DFT results

r²SCAN with a full core hole gives an O atom (neighbours Zn at 1.84 Å (which has 3 O), Zn at 1.90 Å (4 O), In at 2.07 Å (6 O)) in low-density amorphous InGaZnO4 (4.75 g/cm³) (undefected host, quenched structure no. 3, broadening width 1 eV, energies corrected to reproduce the experimental peak in ZnO) (remark: such values missed their lab check; a learned potential made the glass) an oxygen K-edge XAS onset (0.25 Mb cross-section threshold) of 531.69 eV, an O K-edge XAS intensity-weighted average energy (IWAE, 528–548 eV) of 538.57 eV, an O K-edge XAS peak position (1st of 3 peaks) of 533.5 eV, an energy of the 2nd of 3 peaks in the O K-edge XANES of 538.0 eV and an O K-edge XAS peak energy E_peak (3rd of 3) of 541.7 eV.